DFT results

Within DFT (r2SCAN), Ti2VFe [P4/mmm] is found to have an average DOS within approximately ±0.2 eV of the Fermi level of 1.061 states/eV per atom, an average Fermi velocity of 3.190 10⁵ m/s, a G<sub>VRH</sub> of 75.53 GPa, an aggregate Young's modulus Y (VRH) of 197.2 GPa, an elastic stiffness c11 of 316.5 GPa and an elastic stiffness c12 of 93.36 GPa. orthorhombic Ti<sub>5</sub>Pd [Cmmm] was studied in DFT (PBEsol), where its average DOS within approximately ±0.2 eV of the Fermi level equals 1.355 states/eV per atom. An isolated sheet of orthorhombic TaNi<sub>2</sub>Te<sub>2</sub> [Pnma] (2-layer) was studied in rVV10, where its average DOS within approximately ±0.2 eV of the Fermi level equals 0.543 states/eV per atom. Within DFT (r2SCAN), the (11-20) trigonal VMo<sub>2</sub>CrN<sub>4</sub> surface [P3m1] (4.2 Å slab) is found to have an average DOS within approximately ±0.2 eV of the Fermi level of 0.596 states/eV per atom. The (111) surface of Fe3Sn [Pm-3m] (8.6 Å film) was studied in DFT (LDA), where its average DOS within approximately ±0.2 eV of the Fermi level equals 0.730 states/eV per atom, its degree of spin polarisation around E<sub>F</sub> equals -40.67 % and its max. atomic spin moment m<sub>s</sub> equals 2.306 μB. MgYPdAu [F-43m] was studied in DFT (PBEsol), where its average DOS within approximately ±0.2 eV of the Fermi level equals 0.565 states/eV per atom, its average Fermi velocity equals 6.966 10⁵ m/s, its G<sub>VRH</sub> equals 20.85 GPa, its aggregate Young's modulus Y (VRH) equals 58.35 GPa, its elastic stiffness c11 equals 126.2 GPa and its elastic stiffness c12 equals 82.28 GPa. the (010) orthorhombic MnCoAlB<sub>2</sub> surface [Amm2] (5.8 Å slab) was studied in DFT (r2SCAN), where its average DOS within approximately ±0.2 eV of the Fermi level equals 0.572 states/eV per atom. L1₂-ordered Pd<sub>3</sub>Ag was studied in hybrid DFT (HSE06), where its average DOS within approximately ±0.2 eV of the Fermi level equals 0.761 states/eV per atom.